Calculated properties

crystal, symmetry, functional, electronic density of states at the Fermi level N(EF) [per eV per atom]
Ni2Pt3Sr, P6/mmm, DFT (r2SCAN), 0.59
Fe3Ru, P4/mmm, DFT (r2SCAN), 0.70
Ca3ZnGa2, Cmmm, DFT (r2SCAN), 0.49
Al2Pd9Pt, P4/mmm, DFT (r2SCAN), 0.81
CdCsF6Zn, Imma, DFT (r2SCAN), 0.25
AuGe4Pd2, R-3m, DFT (r2SCAN), 0.34
Ca28Al11, Imm2, DFT (r2SCAN), 0.20
LaMg2Sb2, I4/mmm, r2SCAN+rVV10, 0.33
AgAu2Ba8Ni, P2/m, DFT (r2SCAN), 0.80
NiPtSr2Zn6, Fm-3m, DFT (r2SCAN), 0.31
MnTa5, C2/m, DFT (r2SCAN), 0.91
Ba6MgSr2, C2/m, DFT (r2SCAN), 0.69